{"formula": "orthorhombic HfZrTi2O8", "sg": "Amm2, No. 38", "xc": "MACE-MPA-0 (machine-learned potential)", "heat of formation [eV per atom]": -3.27}